RPBE gives a neutral N interstitial defect in Ti₈C₅ (R3̄m) (supercell size: 26 atoms) (remark: doubtful: the average over energy may be far from the value at the Fermi level itself, and can even change the other way) a density of states within about 0.4 eV of the Fermi energy of 0.465 states/eV per atom. PBE gives Fe₄MnCo₂Pt (P4/mmm) a density of states within about 0.4 eV of the Fermi energy of 0.955 states/eV per atom, a spin polarisation in the vicinity of the Fermi level of -24.36 %, a largest on-site spin moment of 2.763 Bohr magnetons and an alloy formation enthalpy from the P4/mmm parent compounds Fe₄Co₃Pt and Fe₄Mn₃Pt of 4.098 meV atom⁻¹. rev-vdW-DF2 gives substitutional Fe on the Mo site in NbMoSe₄ (P6̄m2) (1 of 4 replaced) a density of states within about 0.4 eV of the Fermi energy of 0.545 states/eV per atom, a spin polarisation in the vicinity of the Fermi level of 12.90 %, a total spin moment ms of the cell of 1.539 Bohr magnetons and a largest on-site spin moment of 1.437 Bohr magnetons. LDA gives a neutral Se vacancy defect (site 2 of 4) in TaMoSe₄ (Cm) (supercell size: 36 atoms) a density of states within about 0.4 eV of the Fermi energy of 0.452 states/eV per atom. PBE predicts that substitutional Te on the Sb site in CuPt-ordered In₂AsSb (R3m) (1 of 7 replaced) has a density of states within about 0.4 eV of the Fermi energy of 0.116 states/eV per atom. PBEsol gives neutral antisite Al on the Au sublattice in delafossite AuAlO₂ (R3̄m) (supercell size: 28 atoms) a density of states within about 0.4 eV of the Fermi energy of 0.112 states/eV per atom. PBE predicts that Hf₂ZrC₂N (P2/m) has a density of states within about 0.4 eV of the Fermi energy of 0.188 states/eV per atom. PBEsol predicts that Pb substituting for Sn in MnCoSn2 (Fm-3m) (25% Pb) (remark: not the ground state; doubtful) has a density of states within about 0.4 eV of the Fermi energy of 1.013 states/eV per atom and a largest on-site spin moment of 3.019 Bohr magnetons. optB88-vdW predicts that Cu substituting for Pd in PdAs2 (Pa-3) (1 in 8) has a density of states within about 0.4 eV of the Fermi energy of 0.340 states/eV per atom. PBE predicts that substitutional Sn on the Al site (site 4 of 6) in RuNiAl₂ (P4mm) (doped with 8.33% tin) has a density of states within about 0.4 eV of the Fermi energy of 0.431 states/eV per atom. LDA gives a neutral Mo vacancy (site 2 of 2) in delta-MoN (P63mc) (32-atom cell) a density of states within about 0.4 eV of the Fermi energy of 0.440 states/eV per atom. r2SCAN predicts that Al substituting for Ge in GeSb2Te4 (R-3m) (1 in 4) has a density of states within about 0.4 eV of the Fermi energy of 0.401 states/eV per atom. revPBE+D3(BJ) predicts that a neutral Li interstitial defect in ZnGeAs₂ (R3m) (supercell size: 28 atoms) has a density of states within about 0.4 eV of the Fermi energy of 0.164 states/eV per atom. PBEsol predicts that substitutional As on the Te site (next to 3 Au and 1 In) in AuInTe₂ (R3m) (1 of 14 replaced) (remark: doubtful) has a density of states within about 0.4 eV of the Fermi energy of 0.190 states/eV per atom. PBE predicts that Cu₃Sn₂Bi (P3̄m1) has a density of states within about 0.4 eV of the Fermi energy of 0.399 states/eV per atom. PBE predicts that substitutional W on the Ti site in CrTiCN (R3m) (doped with 25% tungsten and biaxially strained by +2% in the (0001) plane) (remark: not the ground state; doubtful) has a density of states within about 0.4 eV of the Fermi energy of 0.466 states/eV per atom and a spin polarisation in the vicinity of the Fermi level of 24.94 %. LAK predicts that As substituting for Si in Co3NiSi8 (Pm-3m) (12.5% As) has a density of states within about 0.4 eV of the Fermi energy of 0.242 states/eV per atom. PBEsol gives a neutral H interstitial in WAl12 (Im-3) (26-atom cell) a density of states within about 0.4 eV of the Fermi energy of 0.287 states/eV per atom. PBE gives a neutral Cu vacancy defect (next to 4 Al and 4 Cu) in D03 Cu₃Al (supercell size: 32 atoms) a density of states within about 0.4 eV of the Fermi energy of 0.290 states/eV per atom. LDA predicts that substitutional N on the S site (site 1 of 4) in TaNb₃S₄Se₄ (P3m1) (doped with 8.33% nitrogen) (remark: doubtful) has a density of states within about 0.4 eV of the Fermi energy of 0.682 states/eV per atom. WC predicts that SiGeC₂ (P4/mmm) has a density of states within about 0.4 eV of the Fermi energy of 0.272 states/eV per atom. PBE gives a neutral O interstitial defect in ZrTiN₂ (P6̄m2) (supercell size: 36 atoms) a density of states within about 0.4 eV of the Fermi energy of 0.284 states/eV per atom. rev-vdW-DF2 predicts that Si₄C₃Sn (Cm) has a density of states within about 0.4 eV of the Fermi energy of 0.164 states/eV per atom. SCAN gives a neutral Al vacancy in NbRu2Al (Fm-3m) (32-atom cell) a density of states within about 0.4 eV of the Fermi energy of 0.343 states/eV per atom. r2SCAN+rVV10 predicts that substitutional I on the Te site (next to 3 W) in NbWS₂Te₂ (P3m1) (1 of 8 replaced) (remark: doubtful: the average over energy may be far from the value at the Fermi level itself, and can even change the other way) has a density of states within about 0.4 eV of the Fermi energy of 0.440 states/eV per atom. LDA predicts that Br substituting for Te in Hf2SSe2Te (P3m1) (11.1% Br) (remark: doubtful) has a density of states within about 0.4 eV of the Fermi energy of 0.175 states/eV per atom. r2SCAN predicts that substitutional Zn on the Mn site in C1b AuMnSn (doped with 25% zinc) has a density of states within about 0.4 eV of the Fermi energy of 0.326 states/eV per atom, a spin polarisation in the vicinity of the Fermi level of 6.43 %, a total spin moment ms of the cell of 12.42 Bohr magnetons and a largest on-site spin moment of 4.128 Bohr magnetons. PBEsol predicts that substitutional S on the As site in InBPAs (P3m1) (1 of 9 replaced) has a density of states within about 0.4 eV of the Fermi energy of 0.127 states/eV per atom. LDA predicts that substitutional Bi on the Te site (next to 3 Ti) in WTiTe₄ (P6̄m2) (doped with 6.25% bismuth) (remark: doubtful: the average over energy may be far from the value at the Fermi level itself, and can even change the other way) has a density of states within about 0.4 eV of the Fermi energy of 0.500 states/eV per atom. PBE+D3(BJ) gives HfZrS₃Te (P3m1) (remark: doubtful) a density of states within about 0.4 eV of the Fermi energy of 0.205 states/eV per atom. TPSS predicts that Sn₂Si₃C₄Ge (Cm) has a density of states within about 0.4 eV of the Fermi energy of 0.116 states/eV per atom. PBEsol predicts that Co2Ni2AlIn3 (I4mm) has a density of states within about 0.4 eV of the Fermi energy of 0.582 states/eV per atom, a spin polarisation in the vicinity of the Fermi level of -6.22 %, a largest on-site spin moment of 0.673 Bohr magnetons and an alloy formation enthalpy from the P4/mmm parent compounds CoNiIn₂ and CoNiAl₂ of 43.84 meV atom⁻¹.